Relaxed structures from a DFT study of N on O's site near the interface of amorphous Al2O3 on amorphous In3GaZn2O8

They can include metastable forms and reference structures, such as a clean host or a free molecule. Learned potentials proposed many of the starting structures, and made any amorphous part.

A periodic cell (Al104Ga20In60NO315Zn40, charge +2, net moment 1 μB), relaxed in HSE06:
540
Lattice="11 11 0 -11 11 0 0 0 26.1985" pbc="T T T"
O 0.33 10.058 0.199
O 0.346 21.087 0.233
O -3.456 9.457 0.253
O 7.549 9.464 0.306
In -2.685 14.511 0.301
In -2.739 3.461 0.506
In 2.597 3.796 0.631
O 5.573 7.183 0.609
O -5.431 7.166 0.655
Zn -7.401 11.342 0.739
In 2.595 14.758 0.661
Zn -4.095 11.216 0.787
Zn 6.85 11.194 0.82
Zn 3.584 11.375 0.766
O -1.755 16.167 1.025
Ga -5.227 16.296 1.012
O -1.736 5.118 1.109
Ga -5.221 5.289 1.077
In 3.51 7.5 1.083
O 1.347 7.72 1.143
In -1.595 9.101 1.064
O -5.011 14.204 1.12
In 3.485 18.444 1.091
O 6.037 14.176 1.201
O 1.338 18.713 1.15
In -1.61 20.127 1.161
O 3.895 5.254 1.388
In 0.115 6.03 1.389
O 3.907 16.203 1.443
In 0.093 17.031 1.392
Zn 0.086 2.459 1.629
Zn 0.087 13.39 1.574
O -7.71 9.684 1.727
O -1.791 13.243 1.655
O 3.301 9.7 1.752
O -1.764 2.267 1.881
Zn -9.644 9.697 1.939
Zn 1.36 9.723 1.941
O 3.353 13.037 1.946
O -7.673 13.052 1.881
O 1.087 4.031 2.255
O 1.077 14.937 2.26
O -1.491 7.491 2.395
O -5.138 11.133 2.435
O -1.525 18.483 2.435
O 5.895 11.116 2.514
O -2.098 10.492 2.586
O -10.133 11.821 2.6
O 0.911 11.78 2.579
O 8.915 10.498 2.742
Zn -2.533 16.71 2.709
O -4.413 5.643 2.796
Zn -2.469 5.723 2.796
In -5.633 13.153 2.754
O -4.481 16.675 2.761
In 5.412 13.113 2.851
O -7.021 7.269 3.143
O 3.968 7.314 3.139
Zn 4.212 5.265 3.372
Ga -8.616 12.543 3.413
Zn 4.161 16.12 3.426
In -6.676 9.46 3.524
Ga -0.629 11.085 3.512
Ga 2.404 12.51 3.487
Zn -2.084 13.713 3.473
In 4.351 9.499 3.564
Ga 10.408 11.104 3.603
O 0.617 17.484 3.602
O 0.292 20.426 3.616
Zn -1.988 2.64 3.745
O 0.6 6.521 3.66
O 0.296 9.44 3.652
O -3.819 12.988 3.888
O 7.256 12.922 4.032
O -1.54 15.492 3.997
Ga -0.765 7.765 4.102
In -3.695 10.712 4.119
Ga -0.751 18.704 4.13
O -1.416 4.459 4.164
O -4.82 8.948 4.194
O -6.268 14.564 4.175
In 0.735 4.486 4.314
Zn 2.369 7.164 4.276
O 6.194 8.967 4.276
In 7.351 10.702 4.299
O -7.461 11.362 4.262
O 3.623 11.373 4.337
O 4.798 14.489 4.262
In 0.689 15.409 4.276
Zn 2.378 18.076 4.273
In -4.566 6.912 4.551
In 6.493 6.93 4.593
O -0.963 12.487 4.6
O 1.817 2.639 4.788
O 2.674 5.325 4.815
O 2.713 16.242 4.819
O -0.775 1.398 4.896
O 1.81 13.55 4.883
O -2.445 7.092 4.962
O -2.41 18.154 5.029
O -7.974 8.697 5.197
O 3.01 8.722 5.252
Zn 1.278 20.468 5.289
Zn 1.238 9.474 5.407
O -2.121 10.17 5.555
In -4.579 13.9 5.574
In 6.44 13.782 5.731
O -4.099 15.994 5.663
O -4.089 4.888 5.751
O 8.865 10.158 5.808
O -0.155 8.102 5.892
O -0.071 19.074 5.895
In 3.333 3.858 6.003
Zn -6.591 11.506 5.975
O -4.567 11.501 5.96
In -1.995 15.928 6.038
In -2.033 5.031 6.099
Zn 4.427 11.457 6.117
O 6.473 11.518 6.162
In 3.194 14.807 6.154
Zn 1.154 1.594 6.319
O 5.23 6.948 6.269
O -5.748 6.951 6.27
O 0.142 15.765 6.25
In -1.819 12.038 6.48
Zn 1.196 12.582 6.53
O 0.155 4.78 6.621
O -6.341 13.379 6.556
O 4.595 13.355 6.659
O -2.639 2.848 6.825
In -2.131 8.471 6.808
O -9.885 10.645 6.768
In 9.36 11.887 6.838
O -2.827 13.946 6.754
O 1.221 10.652 6.881
In -2.097 19.319 6.903
Zn 0.412 17.476 6.999
Zn 0.386 6.665 7.109
In -7.048 8.295 7.076
In 3.965 8.263 7.144
Zn -5.167 5.425 7.289
Zn -5.06 16.494 7.314
O 2.221 2.87 7.502
O -0.367 12.96 7.529
O -1.678 6.516 7.597
O -6.68 10.357 7.564
O -1.623 17.317 7.616
O 4.424 10.267 7.665
O 2.159 13.824 7.735
O 1.856 18.622 7.769
O 1.806 7.793 7.889
O -3.863 8.815 7.922
O -0.04 1.721 7.961
O 4.218 4.749 8.021
In -4.587 10.833 8.003
Ga 0.887 20.244 7.973
O 7.209 8.739 8.056
O 4.169 15.698 8.05
In 6.6 10.772 8.183
Ga 0.961 9.502 8.255
O -2.641 11.561 8.39
In 0.465 3.704 8.498
In -6.904 13.638 8.581
O -0.791 19.908 8.612
In 4.012 13.502 8.705
O -0.805 9.191 8.797
O 8.554 11.62 8.838
O -4.186 4.787 8.92
O -5.026 12.755 8.938
In -3.183 13.792 8.854
In 7.817 13.787 8.864
O -4.15 15.821 8.927
O 6.007 12.729 9.003
Zn -9.682 11.777 9.071
In 0.395 14.012 9.095
Zn -2.535 5.797 9.159
O -6.743 8.118 9.173
O 4.39 7.99 9.254
Zn -2.336 16.596 9.268
O -1.503 4.08 9.492
O -9.261 9.854 9.492
O -1.531 14.838 9.709
Zn 2.264 18.467 9.71
Zn 2.264 7.542 9.85
In -4.583 8.237 9.763
O -7.909 12.239 9.807
O 1.845 9.647 9.873
In 3.995 10.082 9.87
In -7.206 10.202 9.852
In 4.796 5.274 10.012
In 6.596 8.157 9.957
O 3.307 12.03 9.965
In 4.728 16.221 10.001
O 1.68 4.009 10.132
O -5.086 10.231 10.185
In -1.684 11.122 10.16
O 6.09 10.173 10.268
Ga -0.873 19.147 10.302
O -2.58 7.334 10.375
Ga -0.884 8.116 10.36
O -0.081 12.334 10.361
O 1.776 14.843 10.38
O -2.472 18.192 10.433
O 0.468 6.935 10.617
O -6.495 14.307 10.624
Zn 1.574 11.46 10.689
O 4.543 14.297 10.716
O 0.55 18.063 10.667
O 0.358 1.329 10.781
Zn -5.055 12.73 10.931
O -3.03 12.689 10.871
O -5.106 6.607 10.966
In 9.301 11.511 11.034
Zn 5.913 12.809 10.985
O 7.968 13.131 11.016
O 3.153 17.322 11.006
O 3.183 6.335 11.092
Ga 2.74 2.815 11.2
O 5.997 6.502 11.161
O -1.157 9.576 11.535
In -1.998 3.817 11.551
Ga 2.904 13.915 11.594
O -1.206 20.545 11.554
N 1.236 1.594 11.742
In 1.39 5.366 11.825
In -1.775 13.967 11.876
In 1.342 16.413 11.855
O -7.327 9.535 11.964
O 3.728 9.549 12.034
Zn -3.385 6.834 12.178
In -6.591 7.473 12.24
Zn -3.126 17.384 12.167
In 4.486 7.497 12.313
O 2.106 12.416 12.317
O -0.231 4.016 12.374
O -0.167 15.025 12.425
O -3.289 4.932 12.617
O -5.706 12.179 12.633
O -3.085 15.515 12.585
O 2.718 3.909 12.716
O -4.796 8.445 12.738
O 6.23 8.565 12.721
Zn -5.464 10.288 12.706
O 5.398 12.251 12.713
Zn 5.518 10.358 12.784
O 2.862 15.241 12.852
O 9.799 11.986 13.155
Ga -1.075 9.078 13.337
O -0.978 12.445 13.32
Ga -1.122 19.957 13.34
Ga 0.579 1.315 13.503
O -2.32 7.731 13.548
O -2.335 18.566 13.531
In -8.561 9.384 13.632
Ga 0.844 12.472 13.619
O 0.6 8.388 13.729
In 2.45 9.439 13.663
O 0.581 19.409 13.798
O 0.893 5.646 13.988
O 3.367 7.513 13.993
O 0.812 16.715 14.003
O 3.408 18.507 13.994
Al -0.108 4.233 14.104
Ga -5.155 13.003 14.16
Ga 5.902 13.096 14.235
O -5.403 14.848 14.167
O 5.645 14.929 14.248
Al -0.071 15.233 14.156
Al -3.532 4.326 14.277
Zn 3.732 4.34 14.251
Al -3.548 15.187 14.254
O -9.546 11.024 14.447
O -3.356 13.395 14.437
O 7.709 13.517 14.436
Zn 3.815 15.52 14.4
O 0.732 2.775 14.605
In 7.093 8.513 14.615
O -4.697 10.46 14.641
O 1.351 10.968 14.552
In -3.912 8.537 14.658
O 6.357 10.479 14.685
O 0.927 13.914 14.755
O -1.635 4.605 14.878
Al 0.71 7.083 14.929
O 9.37 9.899 14.874
O -1.558 10.01 14.872
O -1.598 15.481 15.005
Al 0.683 18.097 14.993
In 8.991 12.039 15.181
In -1.88 12.131 15.226
O -3.781 16.657 15.335
O -3.767 5.763 15.387
O -7.98 9.376 15.692
O 3.029 9.36 15.725
O 3.993 5.722 15.848
Al 3.594 7.599 15.841
Al -2.058 5.986 15.938
O -0.825 7.271 15.854
Al -7.392 7.637 15.867
O 5.571 7.652 15.931
O -5.82 12.555 15.879
O 5.235 12.594 15.935
O 4.024 16.79 15.939
Al -2.084 16.938 15.929
O -0.853 18.238 15.897
O -5.412 7.707 15.98
O 2.938 3.486 16.152
O 1.876 6.857 16.198
Al -9.205 10.536 16.219
O 1.891 17.882 16.217
Al -1.244 8.983 16.32
Al 1.808 10.53 16.267
Al -4.894 11.073 16.269
Al 6.092 11.06 16.307
O 2.993 14.544 16.299
Al 1.118 2.612 16.365
Al 5.703 5.822 16.363
Al -5.263 5.882 16.434
Al -1.286 19.939 16.354
Al 1.201 13.658 16.523
O -0.72 2.058 16.599
Al 2.328 5.158 16.643
O -2.94 8.517 16.646
O 8.016 8.459 16.635
O -0.64 13.088 16.696
Al 2.348 16.202 16.719
O -3.227 11.44 16.773
O 7.766 11.408 16.805
O 0.593 4.266 16.939
O 0.28 9.727 16.942
O -9.057 12.152 16.857
O 2.035 12.151 16.881
Al -6.521 13.862 16.895
O 0.272 20.72 16.898
Al 4.52 13.885 16.974
O 0.625 15.331 17.06
O -5.312 15.157 17.194
O 5.715 15.2 17.235
Al -1.268 3.54 17.418
O 5.446 9.83 17.387
O -5.526 9.869 17.397
Al -1.253 14.592 17.427
O -2.136 5.126 17.482
Al 6.47 8.247 17.488
Al -4.482 8.3 17.517
O -2.152 16.161 17.516
O -2.991 13.899 17.85
O 3.815 7.734 17.853
O -7.185 7.781 17.867
O 8.001 13.88 17.87
O -4.391 6.429 17.984
O -4.435 17.383 17.952
Al -3.755 4.464 18.121
Al -3.781 15.471 18.1
O -8.432 10.29 18.183
O 2.566 10.27 18.22
Al -6.941 9.432 18.345
Al 4.043 9.389 18.345
Al -3.118 12.24 18.341
O 2.495 5.274 18.403
Al 7.875 12.223 18.365
O -6.847 13.035 18.401
O 4.187 13.046 18.467
O 2.518 16.326 18.464
Al 0.812 20.636 18.642
Al 0.818 9.627 18.676
Al 2.524 12.146 18.714
Al -8.506 12.15 18.687
O 1.393 2.579 18.845
O 1.397 13.583 18.803
Al 2.666 6.936 18.925
Al 2.681 17.986 18.957
Al 1.082 4.359 19.103
Al 1.082 15.388 19.096
O -0.826 3.494 19.188
O 1.303 7.998 19.15
O 6.759 8.538 19.238
O -4.563 11.63 19.171
O 6.428 11.606 19.175
O -0.832 14.509 19.213
O 1.299 19.024 19.152
O -0.88 20.107 19.233
O -4.212 8.564 19.267
O -0.865 9.101 19.274
O 0.012 5.751 19.432
O -1.7 11.895 19.356
O 9.307 11.889 19.359
Al -0.138 12.864 19.547
O 0.01 16.765 19.478
Al -0.139 1.855 19.564
O -10.239 11.207 19.561
O 0.755 11.214 19.568
Al -3.812 6.827 19.706
Al -3.822 17.816 19.68
O -3.521 4.773 19.873
Al -0.355 7.445 19.902
Al -5.971 12.576 19.922
O -3.541 15.777 19.863
Al -0.363 18.46 19.906
Al -1.593 5.053 19.968
O -2.095 6.824 20.026
Al 5.049 12.569 19.985
Al -1.601 16.064 19.985
O -2.109 17.834 20.027
O -6.5 9.403 20.137
O 4.486 9.383 20.137
Al -4.652 10.03 20.296
Al 6.338 10.005 20.288
Al -1.539 10.368 20.256
Al 9.456 10.357 20.252
O -7.665 11.907 20.372
O 3.318 11.909 20.407
O 3.392 6.784 20.527
O 3.417 17.804 20.544
O 1.804 4.331 20.91
O -5.087 6.42 20.895
O 5.896 6.426 20.871
O -5.146 13.888 20.922
O 1.838 15.321 20.892
O 7.941 10.221 21.049
O 5.894 13.861 20.987
O -3.051 10.227 21.067
O 0.412 1.904 21.291
Al -6.206 7.798 21.289
Al 4.787 7.799 21.274
O 0.424 12.917 21.284
Al -4.909 15.684 21.309
Al 6.11 15.664 21.346
O -5.456 11.415 21.391
O 5.532 11.397 21.396
Al -7.232 10.523 21.469
Al 3.767 10.514 21.483
Al -10.078 11.192 21.461
Al 0.927 11.2 21.463
O -1.191 4.65 21.64
Al 2.911 5.518 21.645
O 0.134 7.428 21.616
O -8.935 9.85 21.561
O 2.055 9.839 21.561
Al 2.923 16.519 21.642
O 0.134 18.467 21.611
O -0.615 10.412 21.738
O 10.382 10.408 21.731
O -1.229 15.665 21.676
O -4.876 8.828 21.963
O 6.125 8.829 21.953
Al 1.342 3.105 22.091
Al 1.369 14.114 22.084
O 4.328 4.6 22.214
Al -4.572 12.762 22.239
O 4.336 15.598 22.235
Al 6.49 12.702 22.321
Al 1.68 8.154 22.387
Al 1.669 19.174 22.396
Al 0.087 5.759 22.523
Al 0.09 16.794 22.539
O -7.399 8.271 22.59
O 3.594 8.259 22.577
Al -3.458 9.545 22.636
Al 7.518 9.606 22.646
O -2.89 13.229 22.694
O 8.148 13.319 22.716
O 1.855 6.305 22.813
O -3.853 15.831 22.817
O 1.869 17.335 22.79
O -3.846 4.869 22.856
Al -2.254 14.989 22.944
Al -2.2 4.12 23.005
O -8.264 13.421 23.002
O 2.744 13.42 23.023
O 0.602 4.041 23.337
O -7.045 10.923 23.285
O 3.945 10.919 23.306
O 0.649 15.082 23.312
Al -0.572 9.966 23.42
O -10.019 11.423 23.432
O 0.979 11.412 23.444
Al -0.584 21.027 23.436
O -2.044 8.861 23.45
O 8.934 8.95 23.486
Al -6.889 14.413 23.51
Al 4.122 14.406 23.536
O -3.968 11.016 23.615
O 6.996 11.112 23.556
O -5.446 13.39 23.669
O 5.569 13.395 23.714
O -1.212 5.871 23.774
O -1.075 17.009 23.831
O 0.719 8.788 23.859
Al -8.384 11.861 23.864
Al 2.612 11.863 23.885
O 0.701 19.823 23.874
O 5.005 6.456 24.093
O -6.03 6.425 24.153
Al -6.904 7.888 24.216
Al 4.134 7.919 24.203
Al -2.634 12.271 24.205
Al -4.449 16.774 24.222
Al -4.484 5.744 24.275
Al -5.625 10.775 24.335
Al 5.387 10.824 24.339
Al 8.536 12.544 24.286
Al -1.783 7.362 24.424
Al -1.753 18.444 24.441
O -1.691 3.368 24.64
O -1.223 11.264 24.551
O 9.811 11.345 24.579
O -1.677 14.472 24.572
O -5.662 9.082 24.828
O 5.379 9.116 24.808
O -3.453 18.129 24.831
O -3.475 7.101 24.861
Al 0.052 14.888 24.931
Al 0.044 3.835 24.971
O 2.809 8.068 25.345
Al 0.48 11.607 25.328
O -7.002 14.397 25.29
O 4.007 14.387 25.326
Al 0.506 0.608 25.367
O 2.78 19.047 25.357
O -8.676 11.633 25.541
O -4.416 4.593 25.624
Al 1.002 8.406 25.619
O 2.306 11.634 25.562
O -3.566 12.775 25.628
Al -5.328 13.587 25.579
Al 5.693 13.602 25.619
O -4.402 15.621 25.567
Al 0.978 19.423 25.635
O 7.462 12.782 25.696
O -0.759 7.752 25.801
Al -4.488 8.201 25.826
Al 6.543 8.22 25.81
O -5.826 11.753 25.809
O 5.181 11.763 25.845
O 0.389 13.329 25.807
O 0.415 2.323 25.878
O -0.787 18.837 25.86
O 1.005 4.939 25.955
O 1.027 15.929 25.986
